An O atom (bonded to 2 In and 1 Ga; to 2 In, 1 Ga and 1 Zn without the defect; 2.99 Å from the defect) at an O vacancy (charge +2; the missing O was bonded to 3 In; nearest metals In at 2.5 Å, In at 2.5 Å, In at 2.5 Å, In at 3.3 Å and Zn at 3.4 Å) in a-In–Ga–Zn–O with cation ratio In:Ga:Zn = 2:1:2 was studied in r2SCAN meta-GGA (remark: such values missed their lab check; a learned potential made the glass; includes a lasting rearrangement of the glass), where its ¹⁷O quadrupole coupling C_Q (eQV_zz/h) equals 4.41 MHz and its EFG asymmetry parameter η equals 0.74. An O atom (bonded to 1 In, 1 Ga and 1 Zn at 1.82 to 2.08 Å) (the higher in coupling of 2 such) in a-In–Ga–Zn–O with cation ratio In:Ga:Zn = 2:1:1 (defect-free, quenched sample 2) was studied in r2SCAN meta-GGA (remark: such values missed their lab check; a learned potential made the glass), where its ¹⁷O quadrupole coupling C_Q (eQV_zz/h) equals 4.64 MHz and its EFG asymmetry parameter η equals 0.18. Within r2SCAN meta-GGA, an O atom (bonded to 1 In and 3 Zn; 2.89 Å from the defect) at interstitial H (charge -1; as a hydroxyl; nearest metals Ga at 2.4 Å, In at 2.5 Å, Zn at 2.6 Å, In at 2.7 Å and Zn at 2.7 Å) in amorphous InGaZnO4 (cooled at 270 K/ps) (remark: such values missed their lab check; a learned potential made the glass; it may ionize in a larger cell; metals trap two of the electrons, and in HSE06 such forms are almost never as stable as charge +1; includes a lasting rearrangement of the glass) is found to have a ¹⁷O quadrupole coupling C_Q (eQV_zz/h) of 2.15 MHz and an EFG asymmetry parameter η of 0.56. An O atom (bonded to 2 Ga and 2 Zn; to 2 Ga and 1 Zn without the defect; 3.15 Å from the defect) at an O vacancy (charge 0; the missing O was bonded to 2 Ga and 1 Zn; nearest metals Ga at 1.6 Å, Ga at 1.6 Å, Zn at 2.9 Å, Zn at 3.4 Å and Zn at 3.4 Å) in Ga-Zn-O in the amorphous phase (Ga:Zn at. ratio 1:2) was studied in r2SCAN meta-GGA (remark: such values missed their lab check; a learned potential made the glass; includes a lasting rearrangement of the glass), where its ¹⁷O quadrupole coupling C_Q (eQV_zz/h) equals -3.17 MHz and its EFG asymmetry parameter η equals 0.89. Within r2SCAN meta-GGA, an O atom (bonded to 4 In; 3.39 Å from the defect) at interstitial H (charge -1; as a hydroxyl; nearest metals In at 2.6 Å, In at 2.7 Å, In at 2.7 Å, In at 2.8 Å and In at 2.9 Å) in a-In–Ga–Zn–O with cation ratio In:Ga:Zn = 10:1:1 (remark: such values missed their lab check; a learned potential made the glass; it may ionize in a larger cell; metals trap two of the electrons, and in HSE06 such forms are almost never as stable as charge +1) is found to have a ¹⁷O quadrupole coupling C_Q (eQV_zz/h) of 2.98 MHz and an EFG asymmetry parameter η of 0.52. An O atom (bonded to 2 In and 2 Ga; 2.50 Å from the defect) at interstitial H (charge -1; as H on metal; nearest metals Ga at 1.7 Å, In at 2.3 Å, Ga at 2.5 Å, In at 2.8 Å and In at 3.1 Å) in amorphous In-Ga oxide (In:Ga = 1:5) was studied in HSE06 on r2SCAN geometries (remark: such values missed their lab check; a learned potential made the glass; usually not the lowest form at this charge), where its ¹⁷O quadrupole coupling C_Q (eQV_zz/h) equals 2.76 MHz. Within r2SCAN meta-GGA, an O atom (bonded to 1 In, 1 Ga and 2 Zn at 1.97 to 2.23 Å) in a-In–Ga–Zn–O with cation ratio In:Ga:Zn = 4:2:3 (defect-free, quenched sample 5) (remark: such values missed their lab check; a learned potential made the glass; the sign means little, as η is near 1) is found to have a ¹⁷O quadrupole coupling C_Q (eQV_zz/h) of 1.31 MHz and an EFG asymmetry parameter η of 0.91. An O atom (bonded to 2 In, 1 Ga and 1 Zn; 2.87 Å from the defect) at interstitial H (charge -1; as a hydroxyl; nearest metals Ga at 2.3 Å, Zn at 2.4 Å, Zn at 2.5 Å, Zn at 2.5 Å and In at 3.1 Å) in a-In–Ga–Zn–O with cation ratio In:Ga:Zn = 1:1:2 was studied in HSE06 on r2SCAN geometries (remark: such values missed their lab check; a learned potential made the glass; it may ionize in a larger cell; metals trap two of the electrons, and in HSE06 such forms are almost never as stable as charge +1), where its ¹⁷O quadrupole coupling C_Q (eQV_zz/h) equals 1.75 MHz. An O atom (neighbours In at 2.14 Å (which has 6 O), In at 2.17 Å (6 O), In at 2.21 Å (5 O), In at 2.22 Å (5 O); 3.46 Å from the defect) at an O vacancy holding one H (charge +1; as H on metal; the missing O was bonded to 4 In; nearest metals In at 2.2 Å, In at 2.3 Å, In at 2.4 Å, In at 2.5 Å and In at 3.7 Å) in In-Ga-O in the amorphous phase (In:Ga at. ratio 1:1) was studied in HSE06 on r2SCAN geometries (remark: such values missed their lab check; a learned potential made the glass), where its ¹⁷O quadrupole coupling C_Q (eQV_zz/h) equals -1.68 MHz and its EFG asymmetry parameter η equals 0.46. An O atom (bonded to 4 Zn at 1.94 to 2.07 Å) in amorphous In-Zn oxide (In:Zn = 1:3) (defect-free, quenched sample 2) was studied in HSE06 on r2SCAN geometries (remark: such values missed their lab check; a learned potential made the glass), where its ¹⁷O quadrupole coupling C_Q (eQV_zz/h) equals -3.64 MHz. Within r2SCAN meta-GGA, an O atom (bonded to 2 In and 1 Ga; 3.03 Å from the defect) at interstitial H (charge +1; as a hydroxyl; nearest metals Ga at 2.5 Å, In at 2.6 Å, In at 2.6 Å, In at 2.9 Å and In at 2.9 Å) in In-Ga-O in the amorphous phase (In:Ga at. ratio 1:2) (remark: such values missed their lab check; a learned potential made the glass; includes a lasting rearrangement of the glass) is found to have a ¹⁷O quadrupole coupling C_Q (eQV_zz/h) of 4.75 MHz and an EFG asymmetry parameter η of 0.54. An O atom (bonded to 3 In and 1 Zn; 3.37 Å from the defect) at an O vacancy (charge +2; the missing O was bonded to 2 In and 1 Ga; nearest metals In at 2.4 Å, Ga at 2.6 Å, Ga at 2.8 Å, In at 3.0 Å and Ga at 3.2 Å) in a-In–Ga–Zn–O with cation ratio In:Ga:Zn = 1:2:1 was studied in HSE06 on r2SCAN geometries (remark: such values missed their lab check; a learned potential made the glass), where its ¹⁷O quadrupole coupling C_Q (eQV_zz/h) equals -3.91 MHz.